DFT results

| compound | system | functional | remark | result |
|---|---|---|---|---|
| amorphous form of InGaZnO₄ | O atom (bonded to 2 Ga and 1 Zn at 1.83 to 1.94 Å), defect-free, melt-quenched sample 4 | r2SCAN with semicore states | such values missed their lab check; a learned potential made the glass | ¹⁷O quadrupolar coupling constant C_Q 6.10 MHz |
| α-cristobalite SiO2(101) with 4.9 single silanols per nm² | band of the O-H stretch of OH bonded to Hf (the lower in wavenumber of 2 such; one mode per cell) at the reacting site after the step Hf-O-H* + SiH3(NiPr2) → Hf-O-SiH3* + HNiPr2 (earlier: HfCl4 binds at O-H and loses Cl as HCl, then H2O replaces the grafted group's Cl with OH, releasing HCl (three times)), 1.6 nm² cell | r2SCAN+rVV10 | the product may have lower forms | average length of the stretching bonds 0.962 angstrom; interatomic force constant along the bond axis, from the Cartesian Hessian 49.8 eV/Å² |